First-principles data

- C3 Co1 N3 Ra3 (P6_3/m): DFT (r2SCAN) net magnetic moment μ 0.00 μB/atom
- TiP2S7 (C2): r2SCAN+rVV10 theoretical energy gap 1.20 eV
- Cl4 Cu1 Ga1 (P-42c): r2SCAN+D4 main component V_zz of the chlorine EFG tensor 16.33 10²¹ V/m², chlorine quadrupole asymmetry parameter 0.62, ν_NQR(³⁵Cl) 17.13 MHz, ³⁵Cl nuclear quadrupole coupling constant 32.25 MHz
- Lu2NiPd (P4/mmm): linear response in PBEsol λ_e-ph 0.30
- Li1 Lu1 S2 (R-3m): DFT (r2SCAN) electron effective mass m* 0.46 m₀
- BiPoI (R-3m): r2SCAN+rVV10 average volume per atom 39.9 A^3/atom
- Ge2 Pb1 S1 Se2 (Cc): r2SCAN+rVV10 density ρ 6.06 g/cm3, cohesion energy 3.65 eV atom⁻¹
- Rb2O (P-3m1): rev-vdW-DF2 net magnetic moment μ 0.00 μB/atom